Compound	System	Method	Remark	Result
hydroxylated α-quartz SiO2(0001) surface with a geminal silanol density of 9.7 OH/nm²	etch step (*O)2Si(OH)2 + HF(g) → (*O)SiF(OH)2 + *OH (HF breaking the Si-O back bond), simulation cell with a 1.44 nm² cross-section parallel to the surface	RPBE//r2SCAN+rVV10	r2SCAN+rVV10 missed its lab check on barriers	intrinsic barrier from the adsorbed state 1.74 eV; energy of the TS referenced to the separated reactants 1.45 eV; reverse activation barrier, E_a,rev 1.03 eV
otherwise H-saturated Si(110)	reaction SiH2Cl2(g) → SiHCl2* + H* (dissociative adsorption) at two bonded surface atoms (bare Ge and bare Ge), cell cross-section 1.25 nm² parallel to the surface	rev-vdW-DF2//r2SCAN+rVV10	r2SCAN+rVV10 missed its lab check on barriers	forward reaction barrier from the adsorbed state 0.76 eV; apparent barrier referenced to separated reactants 0.38 eV; barrier for the reverse reaction 1.91 eV; overall reaction barrier, maximum energy rise from any state to a subsequent state 0.76 eV